Simulation summary

We ran LDA on ordered GaP0.4As0.6 (R3m) (remark: doubtful: it includes the strain energy of another functional's geometry) and found that its formation energy is -0.3 eV/atom.
When AlB3N4 (Imm2) (at 4.5 GPa) is calculated with PBE+D3(BJ), the volume is 9 Å³/atom.
When wurtzite SiGe (P63mc) is calculated with r2SCAN (remark: doubtful: it includes the strain energy of another functional's geometry), the formation energy is 0.0 eV/atom.
When TaScSr2O6 (C2/c) ((001) biaxial strain, ε = +0.5%) is calculated with PBE0, the computed smallest direct gap is 5.857 eV.
When AlFe2BiO6 (R3) (+2.4% shear, axes [1-100] and [0001]) is calculated with MACE-MPA-0 (machine-learned potential), the energy relative to the unstrained cell is 1.127 meV/atom and the shear stress is 1.298 GPa.
We ran PBE on Fe2Co3Pt3 (P-4m2) and found that its magnetic moment is 1.5 μB/atom.
When FeScBC (P4mm) is calculated with PBEsol, the density of states within about 0.2 eV of the Fermi level is 0.600 states/eV per atom, the spin polarisation near the Fermi level is -49.77 % and the largest spin moment on one atom is 1.390 μB.
We ran MACE-MPA-0 (machine-learned potential) on Ga2FeTe4 (P-42m) ((001) biaxial strain, ε = +2%) and found that its energy relative to the unstrained cell is 3.237 meV/atom and its mean in-plane stress, positive in tension is 0.780 GPa.
We ran SevenNet-0 (machine-learned potential) on NbTaTiN3 (Imm2) ((010) biaxial strain, ε = +1.2%) and found that its energy relative to the unstrained cell is 5.041 meV/atom and its mean in-plane stress, positive in tension is 6.215 GPa.
When RuFe2Mn3As3 (Amm2) (ε_[100] = +1.6%, uniaxial) is calculated with PBE, the magnetic moment is 1.4 μB/atom.
We ran PBE on AuPd6Fe (P4/mmm) and found that its volume is 15 Å³/atom.
We ran LAK on MoHfN2 (P-3m1) (remark: doubtful) and found that its density of states within about 0.2 eV of the Fermi level is 0.440 states/eV per atom.